According to HSE, ordered GaTe0.5S2.5 (P1) has a calculated direct band gap of 2.73 eV. At the r²SCAN+rVV10 level, a (311)-oriented surface of Ag3RbTe2 (C2/m) shows an E_surf of 0.44 J/m^2.